Simulation summary

Calculations on chlorine interfacial diffusion at the coincidence-lattice interface of Cu(111) against Al-terminated Al2O3(0001) in its α phase (matched at 13:4 surface cells, rotated by 13.9°, Al2O3 strained by -4.2% and -4.2%) with DFT-PBEsol (remark: the same calculation in r2SCAN missed its lab check; an idealized interface; metastable, as the host can rebuild around the defect; the cell's two interfaces act on each other across the thin layer) yield a ΔE of the Cl interstitial or interstitialcy vs. the most stable Cl configuration there of 0.75 eV.